Calculated properties

Compound, Symmetry, System, Method, Remark, Result
Rb2MgCl2Br2, I4/mmm, "(100)-oriented surface, 12.5-Å-thick slab", DFT-HSE06, -, mean distance to the nearest neighbour 2.807 Å; distance between the film's outermost nuclei 10.30 Å; shortest distance between two atoms 2.436 Å
güggenite (MgCu2O3), -, "(010)-oriented surface, 18.7-Å-thick slab", DFT-PBEsol, -, mean distance to the nearest neighbour 1.952 Å; distance between the film's outermost nuclei 16.83 Å; shortest distance between two atoms 1.895 Å
Pb3SnS4, P21/m, "(010)-oriented surface, 8.3-Å-thick slab", DFT-HSE06, -, mean distance to the nearest neighbour 2.681 Å; distance between the film's outermost nuclei 6.479 Å; shortest distance between two atoms 2.611 Å
MgZr2Sn, I4/mmm, "(100)-oriented surface, 4.3-Å-thick slab", DFT-r2SCAN, -, mean distance to the nearest neighbour 3.009 Å; distance between the film's outermost nuclei 2.606 Å; shortest distance between two atoms 2.981 Å
LaScNi2Sn2, P-3m1, "(10-10) surface, 15.3 Å film", DFT-r2SCAN, -, mean distance to the nearest neighbour 2.707 Å; distance between the film's outermost nuclei 14.34 Å; shortest distance between two atoms 2.471 Å
CaMg5Y4, P4/mmm, "(101)-oriented surface, 11.1-Å-thick slab", DFT-r2SCAN, -, mean distance to the nearest neighbour 3.276 Å; distance between the film's outermost nuclei 10.39 Å; shortest distance between two atoms 3.214 Å
ZrAu2, I4/mmm, "(110)-oriented surface, 5.0-Å-thick slab", DFT-r2SCAN, -, mean distance to the nearest neighbour 2.856 Å; distance between the film's outermost nuclei 2.611 Å; shortest distance between two atoms 2.856 Å
Al2SiSe, I-42d, "(110) surface, 8.0 Å film", DFT-r2SCAN, -, mean distance to the nearest neighbour 2.418 Å; distance between the film's outermost nuclei 6.821 Å; shortest distance between two atoms 2.389 Å
RhAuIn4, -, "(101) surface slab, film thickness ~7 Å, {111}-oriented with respect to the parent cubic axes, Ga in place of the outermost In", DFT-PBEsol, -, mean distance to the nearest neighbour 2.636 Å; height between the outermost atoms 5.274 Å; distance from a replaced site to the nearest atom of the rest of the film 2.501 Å
Ta2VFe, Fm-3m, "(110)-oriented surface, 4.3-Å-thick slab", DFT-r2SCAN, -, mean distance to the nearest neighbour 2.474 Å; distance between the film's outermost nuclei 2.249 Å; shortest distance between two atoms 2.428 Å
CaF2-type PtAl2, -, "(311)-oriented surface, 14.2-Å-thick slab", DFT-r2SCAN, -, mean distance to the nearest neighbour 2.506 Å; distance between the film's outermost nuclei 13.06 Å; shortest distance between two atoms 2.441 Å
Cu2Ge3O8, C2/m, "(110)-oriented surface, 9.7-Å-thick slab", DFT-HSE06, not the ground state, mean distance to the nearest neighbour 1.835 Å; distance between the film's outermost nuclei 9.079 Å; shortest distance between two atoms 1.708 Å
SrRh2, P63/mmc, "(10-10)-oriented surface, 9.3-Å-thick slab", DFT-r2SCAN, -, mean distance to the nearest neighbour 2.788 Å; distance between the film's outermost nuclei 8.284 Å; shortest distance between two atoms 2.604 Å
Sc3CoIn2, P4/mmm, "(110)-oriented surface, 9.0-Å-thick slab", DFT-r2SCAN, -, mean distance to the nearest neighbour 2.869 Å; distance between the film's outermost nuclei 7.069 Å; shortest distance between two atoms 2.538 Å
Hf2CSn, R3m, "(11-20)-oriented surface, 9.9-Å-thick slab", DFT-r2SCAN, -, mean distance to the nearest neighbour 2.393 Å; distance between the film's outermost nuclei 8.222 Å; shortest distance between two atoms 2.111 Å
CsTaSBr4, C2, "(100)-oriented surface, 16.9-Å-thick slab", DFT-PBEsol, -, mean distance to the nearest neighbour 2.584 Å; distance between the film's outermost nuclei 15.29 Å; shortest distance between two atoms 2.174 Å
NbAsSe5, P21/m, "sheet, 2 layers", r²SCAN+D3(BJ), -, mean distance to the nearest neighbour 2.502 Å; height between the outermost atoms 15.88 Å; mean spacing of the layers 8.261 Å
Cu2HfSe3, P21/m, "ultrathin sheet, 2L", r²SCAN+D3(BJ), -, mean distance to the nearest neighbour 2.462 Å; height between the outermost atoms 9.651 Å; mean spacing of the layers 6.237 Å
Tl2GeF6, Fm-3m, "(110)-oriented surface, 6.0-Å-thick slab", DFT-r2SCAN, -, mean distance to the nearest neighbour 2.033 Å; distance between the film's outermost nuclei 5.185 Å; shortest distance between two atoms 1.794 Å
RbUAuSe3, Cmcm, "(110)-oriented surface, 4.0-Å-thick slab", DFT-PBEsol, -, mean distance to the nearest neighbour 2.637 Å; distance between the film's outermost nuclei 2.677 Å; shortest distance between two atoms 2.451 Å
Ba2LaRhO6, Fm-3m, "(110)-oriented surface, 12.0-Å-thick slab", DFT-r2SCAN, -, mean distance to the nearest neighbour 2.150 Å; distance between the film's outermost nuclei 11.25 Å; shortest distance between two atoms 1.837 Å
Cs5AuBr4, I4/mmm, "(110)-oriented surface, 14.4-Å-thick slab", DFT-HSE06, -, mean distance to the nearest neighbour 3.643 Å; distance between the film's outermost nuclei 11.19 Å; shortest distance between two atoms 3.622 Å
Y3Ru2In, P4/mmm, "(101)-oriented surface, 9.8-Å-thick slab", DFT-r2SCAN, -, mean distance to the nearest neighbour 2.830 Å; distance between the film's outermost nuclei 8.712 Å; shortest distance between two atoms 2.676 Å
BaY3Ru, P63/mmc, "(10-10)-oriented surface, 20.2-Å-thick slab", DFT-r2SCAN, -, mean distance to the nearest neighbour 2.946 Å; distance between the film's outermost nuclei 19.08 Å; shortest distance between two atoms 2.646 Å